With CCSD(T)//ωB97X-D3(BJ), we obtain for the gas-phase ion-pair formation e⁻ + MeCHO → CH2CHO⁺ (rearranged) + H⁻ + e⁻ (parent molecule: acetaldehyde) (remark: not checked against measurements) a thermodynamic threshold (T = 0 K) of 12.41 eV.
Calculations on the gas-phase dissociative ionization e⁻ + SiH2MeCl → SiH2Cl⁺ + CH3 + 2 e⁻ with B2GP-PLYP-D3(BJ)//ωB97X-D3(BJ) (remark: not checked against measurements) yield a thermodynamic threshold (T = 0 K) of 11.62 eV.
With ωB97M-V//ωB97X-D3(BJ), we obtain for the formation of rearranged Co(O2CH)⁻ and neutral O2CH by DEA to gaseous Co(O2CH)2 (remark: not checked against measurements) a thermodynamic threshold (T = 0 K) of 3.65 eV.
Calculations on the gas-phase dissociative electron attachment e⁻ + GeMe2(OMe) → GeMe2⁻ + OCH3 with CCSD(T)//ωB97X-D3(BJ) (remark: not checked against measurements) yield a thermodynamic threshold (T = 0 K) of 2.19 eV.
With ωB97M-V//ωB97X-D3(BJ), we obtain for the ionizing collision of an electron with a free GeF3I molecule producing GeF3 + I⁺ + 2e (remark: not checked against measurements) a thermodynamic threshold (T = 0 K) of 12.95 eV.
With B2GP-PLYP-D3(BJ)//ωB97X-D3(BJ), we obtain for the gas-phase dissociative ionization e⁻ + Hf(SiMe3)Cl3 → HfCl3⁺ + SiMe3 + 2 e⁻ (remark: not checked against measurements) a thermodynamic threshold (T = 0 K) of 10.55 eV.
Calculations on the gas-phase electron–AsBr3 collision process yielding the AsBr2⁺ fragment ion, a neutral Br atom and 2 free electrons with CCSD(T)//ωB97X-D3(BJ) (remark: not checked against measurements) yield a thermodynamic threshold (T = 0 K) of 10.86 eV.
Calculations on the gas-phase dissociative ionization e⁻ + SeMe(SiH3) → Se(SiH3)⁺ + CH3 + 2 e⁻ with B2GP-PLYP-D3(BJ)//ωB97X-D3(BJ) (remark: not checked against measurements) yield a thermodynamic threshold (T = 0 K) of 11.62 eV.
Calculations on the gas-phase dissociative electron attachment e⁻ + c-C4H6F2 → C4H6F⁻ (SMILES F[C]1CCC1) + F (parent molecule: 1,1-difluorocyclobutane) with r²SCAN-D4//ωB97X-D3(BJ) (remark: not checked against measurements) yield a thermodynamic threshold (T = 0 K) of 4.91 eV.
With CCSD(T)//ωB97X-D3(BJ), we obtain for the gas-phase ion-pair formation e⁻ + 4-FC6H4NH2 → C6H6N⁺ (SMILES Nc1cc[c]cc1) + F⁻ + e⁻ (parent molecule: 4-fluoroaniline) (remark: not checked against measurements) a thermodynamic threshold (T = 0 K) of 9.75 eV.
Calculations on the gas-phase dissociative electron attachment e⁻ + MoMe6 → MoMe5⁻ + CH3 with ωB97M-V//ωB97X-D3(BJ) (remark: not checked against measurements) yield a thermodynamic threshold (T = 0 K) of -0.38 eV.
Calculations on the gas-phase electron–InH3(OH2) collision process yielding the InH2(OH2)⁺ fragment ion, a neutral H atom and 2 free electrons with CCSD(T)//ωB97X-D3(BJ) (remark: not checked against measurements) yield a thermodynamic threshold (T = 0 K) of 8.90 eV.
Calculations on the ionizing collision of an electron with a free ZnCl2(PH3) molecule producing ZnCl(PH3) + Cl⁺ + 2e with PBE0-D3(BJ)//ωB97X-D3(BJ) (remark: not checked against measurements) yield a thermodynamic threshold (T = 0 K) of 17.45 eV.
With B2GP-PLYP-D3(BJ)//ωB97X-D3(BJ), we obtain for the gas-phase dissociative electron attachment e⁻ + HfCl3(dmp) → HfCl3⁻ + dmp (dmp: 3-dimethylaminopropyl) (remark: not checked against measurements) a thermodynamic threshold (T = 0 K) of 2.96 eV.
Calculations on dissociative electron attachment to gas-phase HfF4(CO) producing HfF4⁻ and CO with ωB97M-V//ωB97X-D3(BJ) (remark: not checked against measurements) yield a thermodynamic threshold (T = 0 K) of -0.08 eV.
With PBE0-D3(BJ)//ωB97X-D3(BJ), we obtain for the gas-phase ion-pair formation e⁻ + InHMeCl → InHCl⁺ + CH3⁻ + e⁻ (remark: not checked against measurements) a thermodynamic threshold (T = 0 K) of 10.08 eV.
With PBE0-D3(BJ)//ωB97X-D3(BJ), we obtain for the Cl⁻ + V(CF3)Cl2⁺ (rearranged) ion-pair channel of gas-phase V(CF3)Cl3 under electron impact (remark: not checked against measurements) a thermodynamic threshold (T = 0 K) of 7.80 eV.
Calculations on the F-loss channel forming TiH2⁻ in DEA to gaseous TiH2F with B2GP-PLYP-D3(BJ)//ωB97X-D3(BJ) (remark: not checked against measurements; a ground state's spin is unsure) yield a thermodynamic threshold (T = 0 K) of 5.81 eV.
With ωB97M-V//ωB97X-D3(BJ), we obtain for the gas-phase dissociative electron attachment e⁻ + Zr(OiPr)2 → Zr(OiPr) + OiPr⁻ (remark: not checked against measurements; a ground state's spin is unsure; spin-contaminated) a thermodynamic threshold (T = 0 K) of 3.22 eV.
With r²SCAN-D4//ωB97X-D3(BJ), we obtain for the gas-phase dissociative ionization e⁻ + α-terpinene → C7H9⁺ (SMILES CC1=CC=[C]CC1) + iPr + 2 e⁻ (parent molecule: 1-isopropyl-4-methyl-1,3-cyclohexadiene) (remark: a ground state's spin is unsure) a thermodynamic threshold (T = 0 K) of 11.28 eV.
Calculations on the gas-phase dissociative electron attachment e⁻ + RhCp(CO)2 → RhCp(CO)⁻ + CO with PBE0-D3(BJ)//ωB97X-D3(BJ) (remark: not checked against measurements) yield a thermodynamic threshold (T = 0 K) of 0.94 eV.
Calculations on the gas-phase dissociative electron attachment e⁻ + SiCl(NMe2)3 → Si(NMe2)3⁻ + Cl with PBE0-D3(BJ)//ωB97X-D3(BJ) (remark: not checked against measurements) yield a thermodynamic threshold (T = 0 K) of 4.09 eV.
With r²SCAN-D4//ωB97X-D3(BJ), we obtain for the gas-phase dissociative ionization e⁻ + ZrCl4(CO) → ZrCl4 + CO⁺ + 2 e⁻ (remark: not checked against measurements) a thermodynamic threshold (T = 0 K) of 14.11 eV.
Calculations on the gas-phase dissociative ionization e⁻ + Te(SiMe3)2 → Te(SiMe3)⁺ + SiMe3 + 2 e⁻ with r²SCAN-D4//ωB97X-D3(BJ) (remark: not checked against measurements) yield a thermodynamic threshold (T = 0 K) of 10.67 eV.
With r²SCAN-D4//ωB97X-D3(BJ), we obtain for the gas-phase electron–SeS2 collision process yielding the SeS⁺ fragment ion, a neutral S atom and 2 free electrons (remark: not checked against measurements) a thermodynamic threshold (T = 0 K) of 11.80 eV.
With r²SCAN-D4//ωB97X-D3(BJ), we obtain for the H⁻ + As(CF3)⁺ (rearranged) ion-pair channel of gas-phase AsH(CF3) under electron impact (remark: not checked against measurements) a thermodynamic threshold (T = 0 K) of 10.77 eV.
With PBE0-D3(BJ)//ωB97X-D3(BJ), we obtain for the gas-phase dissociative ionization e⁻ + NiF(dmamp) → Ni(dmamp)⁺ + F + 2 e⁻ (dmamp: 1-dimethylamino-2-methyl-2-propoxo) (remark: not checked against measurements) a thermodynamic threshold (T = 0 K) of 11.48 eV.
With r²SCAN-D4//ωB97X-D3(BJ), we obtain for the gas-phase ion-pair formation e⁻ + MgCl(NHMe) → Mg(NHMe)⁺ + Cl⁻ + e⁻ (remark: not checked against measurements) a thermodynamic threshold (T = 0 K) of 8.31 eV.
With CCSD(T)//ωB97X-D3(BJ), we obtain for the electron-induced dipolar dissociation of gaseous CH3CF=CH2 into H⁻ and CH2CFCH2⁺ (parent molecule: 2-fluoropropene) (remark: not checked against measurements) a thermodynamic threshold (T = 0 K) of 11.60 eV.
With ωB97M-V//ωB97X-D3(BJ), we obtain for the gas-phase dissociative electron attachment e⁻ + InMe2(NCO) → InMe(NCO)⁻ + CH3 (remark: not checked against measurements) a thermodynamic threshold (T = 0 K) of 0.48 eV.
Calculations on the gas-phase electron–CClI2 collision process yielding the CI2⁺ fragment ion, a neutral Cl atom and 2 free electrons with ωB97M-V//ωB97X-D3(BJ) (remark: not checked against measurements) yield a thermodynamic threshold (T = 0 K) of 11.36 eV.
Calculations on the gas-phase dissociative electron attachment e⁻ + Sb(NMe2) → Sb + NMe2⁻ with CCSD(T)//ωB97X-D3(BJ) (remark: not checked against measurements; a ground state's spin is unsure) yield a thermodynamic threshold (T = 0 K) of 1.29 eV.